Simulation summary

1. BaMgPb (space group No. 129): N12 N(E) within ~0.2 eV of EF 0.394 states/eV per atom, G_VRH 17.10 GPa, Young's modulus E in the Hill approximation 42.39 GPa, single-crystal elastic constant C11 59.52 GPa, single-crystal elastic constant C12 10.98 GPa, single-crystal elastic constant C13 16.62 GPa
2. PtPd₃Ni₂Si₃ (space group No. 38), +1.5% (001) biaxial strain: PBEsol N(E) within ~0.2 eV of EF 0.247 states/eV per atom, energy relative to the unstrained structure 3.668 meV atom⁻¹, mean in-plane stress (negative in compression) 3.295 GPa
3. Y₂Ni₂In (space group No. 71): r2SCAN N(E) within ~0.2 eV of EF 0.679 states/eV per atom
4. PbIn2Se2Te2 (space group I-4m2): OFR2 (remark: doubtful: the average over energy may be far from the value at the Fermi level itself, and can even change the other way) N(E) within ~0.2 eV of EF 0.342 states/eV per atom
5. Sr₂Cu₂HgO₂Se₂ (space group No. 139): WC N(E) within ~0.2 eV of EF 0.055 states/eV per atom
6. La₃FeIn (space group No. 221): r2SCAN N(E) within ~0.2 eV of EF 0.865 states/eV per atom, G_VRH 23.99 GPa, Young's modulus E in the Hill approximation 62.03 GPa, single-crystal elastic constant C11 81.57 GPa, single-crystal elastic constant C12 34.02 GPa, single-crystal elastic constant C44 24.14 GPa
7. CoAu₂SnIn (space group No. 156): PBEsol N(E) within ~0.2 eV of EF 0.691 states/eV per atom, spin polarisation of the electronic states near the Fermi level -47.62 %, maximum atom-resolved spin moment 0.902 μ_B
8. TiPd₃ (space group No. 59), (001)-plane biaxial strain: +3%, cell clamped out of plane: PBEsol (remark: doubtful: the average over energy may be far from the value at the Fermi level itself, and can even change the other way) N(E) within ~0.2 eV of EF 0.534 states/eV per atom
9. Ti3Co5 (space group Cmmm), -0.5% uniaxial strain along [001]: BEEF-vdW N(E) within ~0.2 eV of EF 0.622 states/eV per atom, spin polarisation of the electronic states near the Fermi level -16.98 %, maximum atom-resolved spin moment 0.548 μ_B
10. TiNiGe (space group No. 189): optPBE-vdW N(E) within ~0.2 eV of EF 0.686 states/eV per atom
11. ZrRuCoAl (space group F-43m): r2SCAN N(E) within ~0.2 eV of EF 0.082 states/eV per atom, G_VRH 107.3 GPa, Young's modulus E in the Hill approximation 271.6 GPa, single-crystal elastic constant C11 348.6 GPa, single-crystal elastic constant C12 115.7 GPa, single-crystal elastic constant C44 101.5 GPa
12. In3SnBi (space group P21/m): optB86b-vdW (remark: doubtful) N(E) within ~0.2 eV of EF 0.395 states/eV per atom
13. Ta2Mo5 (space group C2/m): LDA N(E) within ~0.2 eV of EF 0.521 states/eV per atom
14. Ba₂CdPb₇ (space group No. 115), lattice parameters set to Ba₂CdIn₇ values: r2SCAN N(E) within ~0.2 eV of EF 0.366 states/eV per atom
15. TiMnFePt (space group Pmmm), +2.4% uniaxial strain along [001], other dimensions held: MVS (remark: doubtful) N(E) within ~0.2 eV of EF 0.552 states/eV per atom, average band velocity magnitude at EF 2.919 10⁵ m/s, spin polarisation of the electronic states near the Fermi level -76.32 %, maximum atom-resolved spin moment 3.489 μ_B
16. LaPtAu2 (space group C2/c), +2.4% uniaxial strain along [100]: r2SCAN N(E) within ~0.2 eV of EF 0.364 states/eV per atom, energy relative to the unstrained structure 2.395 meV atom⁻¹, stress along the uniaxial loading direction (positive for tension) 1.495 GPa